DFT results

According to PET-OMat-S (machine-learned potential), Cu2Pt2Co (R3m) (uniaxial [11-20] strain of -1.5%) has a volume of 13.4 Å³/atom.

According to CHGNet 0.3.0 (machine-learned potential), MoReO6 (P4/mmm) has a bulk modulus of 192 GPa.

At the revTPSS level, FeNa4O3 (Cc) (uniaxial [001] strain of +2%) shows a net magnetic moment of 0.50 μB/atom.

At the DFT-r2SCAN level, Nb2CN (P4/mmm) (under biaxial strain of +1% in the (001) plane, other dimensions fixed) shows a mean distance to the nearest neighbour of 2.222 Å, a shortest distance from C to its first shell of neighbours of 2.222 Å and a longest distance from C to its first shell of neighbours of 2.246 Å.

At the DFT-PBEsol level, Ag2H6SeSO10 (P1) (on the lattice of Na2H6SeSO10) (remark: doubtful) shows a hole mass (harmonic mean over directions) of 3.635 m_e.

At the SevenNet-0 (machine-learned potential) level, SnRhHf (P-62m) shows a formation energy of -0.57 eV/atom.

According to DFT-r2SCAN, scandium aluminate (ScAlO3) (R32) (remark: without LO-TO splitting) has a highest zone-center phonon frequency of 695 cm-1.

In experiments on ZnO (wurtzite, P63mc), the electron mass is 0.27 m_e. At the DFT-PBEsol level, B3 zinc oxide shows a mean electron effective mass of 0.11 m_e.